{"compound": "Sn₃Au₂Sr₃", "space_group": "Cmcm, no. 63", "method": "r²SCAN", "elastic constant C44 [GPa]": 26.0, "elastic constant C55 [GPa]": 36.8, "elastic constant C66 [GPa]": 29.4}
{"compound": "C8H12Ag2N4O6S", "space_group": "C2/c", "method": "r2SCAN+rVV10", "elastic constant C46 [GPa]": 0.9}
{"compound": "BaSr3Zn8", "space_group": "P3m1", "method": "r²SCAN", "elastic constant C11 [GPa]": 55.9, "elastic constant C12 [GPa]": 23.6, "elastic constant C13 [GPa]": 22.7, "elastic constant C33 [GPa]": 102, "elastic constant C44 [GPa]": 20.3, "elastic constant C14 [GPa]": 0.1}
{"compound": "C₁₃H₂₁NaO₄", "space_group": "P1, no. 1", "method": "r2SCAN+rVV10", "elastic constant C24 [GPa]": 2.7, "elastic constant C25 [GPa]": 0.1, "elastic constant C26 [GPa]": -0.2, "elastic constant C34 [GPa]": 3.9, "elastic constant C35 [GPa]": 0.0, "elastic constant C36 [GPa]": -0.1}
{"compound": "C₄₀H₂₄S₂", "space_group": "P-1, no. 2", "method": "r2SCAN+rVV10", "elastic constant C44 [GPa]": 3.0, "elastic constant C55 [GPa]": 5.9, "elastic constant C66 [GPa]": 5.8, "elastic constant C14 [GPa]": -0.6, "elastic constant C15 [GPa]": 2.2, "elastic constant C16 [GPa]": 1.5}
{"compound": "Au₂Ni₂La₃", "space_group": "C2/m, no. 12", "method": "r²SCAN", "elastic constant C44 [GPa]": 22.6, "elastic constant C55 [GPa]": 26.5, "elastic constant C66 [GPa]": 11.5, "elastic constant C15 [GPa]": 3.0, "elastic constant C25 [GPa]": 6.8, "elastic constant C35 [GPa]": 2.9}
{"compound": "SnAlZn₂Ba", "space_group": "I4mm, no. 107", "method": "r²SCAN", "elastic constant C11 [GPa]": 86.4, "elastic constant C12 [GPa]": 27.5, "elastic constant C13 [GPa]": 36.3, "elastic constant C33 [GPa]": 83.2, "elastic constant C44 [GPa]": 26.6, "elastic constant C66 [GPa]": 30.2}
{"compound": "VTi₂Te₄", "space_group": "C2/m, no. 12", "method": "r2SCAN+rVV10", "elastic constant C11 [GPa]": 107, "elastic constant C12 [GPa]": 33.0, "elastic constant C13 [GPa]": 21.9, "elastic constant C22 [GPa]": 104, "elastic constant C23 [GPa]": 36.3, "elastic constant C33 [GPa]": 120}
{"compound": "GaNi₂AgF₈", "space_group": "Cmmm, no. 65", "method": "r2SCAN+U", "elastic constant C11 [GPa]": 215, "elastic constant C12 [GPa]": 32.6, "elastic constant C13 [GPa]": 84.8, "elastic constant C22 [GPa]": 184, "elastic constant C23 [GPa]": 60.8, "elastic constant C33 [GPa]": 181}
{"compound": "AuHfSc", "space_group": "P4mm, no. 99", "method": "r²SCAN", "elastic constant C11 [GPa]": 169, "elastic constant C12 [GPa]": 68.3, "elastic constant C13 [GPa]": 90.3, "elastic constant C33 [GPa]": 138, "elastic constant C44 [GPa]": 64.7, "elastic constant C66 [GPa]": 51.4}
{"compound": "InPdSr", "space_group": "P-62m, no. 189", "method": "r²SCAN", "elastic constant C11 [GPa]": 77.4, "elastic constant C12 [GPa]": 42.8, "elastic constant C13 [GPa]": 52.6, "elastic constant C33 [GPa]": 71.8, "elastic constant C44 [GPa]": 32.3}
{"compound": "CuNi₂P₂O₈", "space_group": "P-1, no. 2", "method": "r2SCAN+U", "elastic constant C11 [GPa]": 179, "elastic constant C12 [GPa]": 70.7, "elastic constant C13 [GPa]": 74.4, "elastic constant C22 [GPa]": 161, "elastic constant C23 [GPa]": 77.5, "elastic constant C33 [GPa]": 207}
{"compound": "Cr₂PtO₆", "space_group": "Pnnm, no. 58", "method": "r2SCAN+U", "elastic constant C11 [GPa]": 170, "elastic constant C12 [GPa]": 97.8, "elastic constant C13 [GPa]": 146, "elastic constant C22 [GPa]": 376, "elastic constant C23 [GPa]": 117, "elastic constant C33 [GPa]": 353}
{"compound": "Pd₅P₂", "space_group": "C2/c, no. 15", "method": "r²SCAN", "elastic constant C11 [GPa]": 227, "elastic constant C12 [GPa]": 119, "elastic constant C13 [GPa]": 122, "elastic constant C22 [GPa]": 192, "elastic constant C23 [GPa]": 159, "elastic constant C33 [GPa]": 176}
{"compound": "NiP₄O₁₁", "space_group": "P-1, no. 2", "method": "r2SCAN+U", "elastic constant C45 [GPa]": 1.3, "elastic constant C46 [GPa]": -0.1, "elastic constant C56 [GPa]": 1.2}
{"compound": "Pt₆Rh₂Ni", "space_group": "C2/m, no. 12", "method": "r²SCAN", "elastic constant C44 [GPa]": 111, "elastic constant C55 [GPa]": 83.4, "elastic constant C66 [GPa]": 121, "elastic constant C15 [GPa]": 13.1, "elastic constant C25 [GPa]": 2.1, "elastic constant C35 [GPa]": -27.1}
{"compound": "SnZnAg₂Te₃S", "space_group": "Cm, no. 8", "method": "r2SCAN+rVV10", "elastic constant C11 [GPa]": 74.2, "elastic constant C12 [GPa]": 28.5, "elastic constant C13 [GPa]": 42.2, "elastic constant C22 [GPa]": 76.8, "elastic constant C23 [GPa]": 45.5, "elastic constant C33 [GPa]": 66.9}
{"compound": "Ca2Ir2GaAl", "space_group": "Ibam", "method": "r²SCAN", "elastic constant C44 [GPa]": 34.9, "elastic constant C55 [GPa]": 36.6, "elastic constant C66 [GPa]": 35.5}
{"compound": "Rb₃NpO₄(OH)₂·H₂O", "space_group": "P2₁/c, no. 14", "method": "r²SCAN", "elastic constant C44 [GPa]": 9.9, "elastic constant C55 [GPa]": 9.3, "elastic constant C66 [GPa]": 11.6, "elastic constant C15 [GPa]": -0.7, "elastic constant C25 [GPa]": 1.1, "elastic constant C35 [GPa]": 1.9}
{"compound": "TlCuPO4", "space_group": "C2/c", "method": "r²SCAN", "elastic constant C46 [GPa]": 1.7}
{"compound": "AlO₃H₃", "space_group": "P2₁2₁2₁, no. 19", "method": "r²SCAN", "elastic constant C11 [GPa]": 200, "elastic constant C12 [GPa]": 51.2, "elastic constant C13 [GPa]": 23.1, "elastic constant C22 [GPa]": 234, "elastic constant C23 [GPa]": 24.6, "elastic constant C33 [GPa]": 269}
{"compound": "SrSO4", "space_group": "P21/c", "method": "r²SCAN", "elastic constant C11 [GPa]": 146, "elastic constant C12 [GPa]": 37.9, "elastic constant C13 [GPa]": 36.9, "elastic constant C22 [GPa]": 129, "elastic constant C23 [GPa]": 37.2, "elastic constant C33 [GPa]": 113}
{"compound": "V₃NiO₈", "space_group": "P1, no. 1", "method": "r2SCAN+U", "elastic constant C11 [GPa]": 236, "elastic constant C12 [GPa]": 86.8, "elastic constant C13 [GPa]": 111, "elastic constant C22 [GPa]": 244, "elastic constant C23 [GPa]": 106, "elastic constant C33 [GPa]": 262}
{"compound": "Nb₇B₆C₃", "space_group": "Cmmm, no. 65", "method": "r²SCAN", "elastic constant C44 [GPa]": 203, "elastic constant C55 [GPa]": 272, "elastic constant C66 [GPa]": 191}